At the DD-PBE0 level, interstitial H in amorphous InGaZnO4 (168-atom sample no. 3, Fermi level at the conduction band minimum, against ½H2) (remark: a learned potential made the glass; not checked against measurements) shows a defect formation energy at the lowest-energy site, q = +1 of -0.99 eV and a formation energy E_f at the most favorable site for charge -1, with the -1 state restricted to the hydride of 0.06 eV.